Computed values

## Y3Sb2Se [P-3m1]
PET-OMat-S (machine-learned potential) results
VRH shear modulus G: 34.46 GPa
Hill Young's modulus E_H: 87.26 GPa
elastic stiffness c11: 104.9 GPa
elastic stiffness c12: 33.73 GPa
elastic stiffness c13: 47.69 GPa
elastic stiffness c33: 91.38 GPa

## ordered GaP0.2As0.8 [I-4m2]
MS1 results
electron effective mass: 0.05 m₀